| crystal | case | theory | remark | result |
|---|---|---|---|---|
| Si diffusion in bulk fcc Rh | - | DFT-PBEsol | the same calculation in r2SCAN missed its lab check | substitutional silicon energy relative to the most stable silicon state there 0.00 eV; relative energy of the substitutional Si–vacancy pair on Rh sites, referenced to the most stable Si state there 1.93 eV |
| Si diffusion along the coincidence interface of Rh(111) with β-Si3N4(0001) | 25:3 surface unit cells, twist angle 30°, in-plane strain in Si3N4 of 2% and 2% | DFT-PBEsol | the same calculation in r2SCAN missed its lab check; an idealized interface | substitutional silicon energy relative to the most stable silicon state there 0.00 eV; relative energy of the substitutional Si–vacancy pair on Rh sites, referenced to the most stable Si state there 0.92 eV; interstitial or interstitialcy Si defect energy, with the most stable Si state there as zero 0.97 eV |
| Si diffusion along the Σ19 (331)[1-10] symmetric tilt grain boundary in fcc Al | - | DFT-PBEsol | the same calculation in r2SCAN missed its lab check | substitutional silicon energy relative to the most stable silicon state there 0.00 eV; relative energy of the substitutional Si–vacancy pair on Al sites, referenced to the most stable Si state there 0.42 eV; interstitial or interstitialcy Si defect energy, with the most stable Si state there as zero 0.10 eV |
| Si diffusion along the coincidence interface of Cu(111) with Si-terminated 3C-SiC(111) | 13:9 surface unit cells, twist angle 13.9°, in-plane strain in SiC of -1.4% and -1.4% | RPBE | the same calculation in r2SCAN missed its lab check; an idealized interface | substitutional silicon energy relative to the most stable silicon state there 0.00 eV; relative energy of the substitutional Si–vacancy pair on Cu sites, referenced to the most stable Si state there 0.93 eV; interstitial or interstitialcy Si defect energy, with the most stable Si state there as zero 1.73 eV |
| transgranular (lattice) diffusion of Si in fcc Ir | - | RPBE | the same calculation in r2SCAN missed its lab check | substitutional silicon energy relative to the most stable silicon state there 0.00 eV; relative energy of the substitutional Si–vacancy pair on Ir sites, referenced to the most stable Si state there 1.41 eV |
| Si diffusion along the W(110)/N-terminated TiN(111) coincidence interface | 14:13 surface unit cells, twist angle 0.8°, in-plane strain in TiN of 0.8% and -2.2% | RPBE | the same calculation in r2SCAN missed its lab check; an idealized interface | substitutional silicon energy relative to the most stable silicon state there 0.00 eV; relative energy of the substitutional Si–vacancy pair on W sites, referenced to the most stable Si state there 0.28 eV |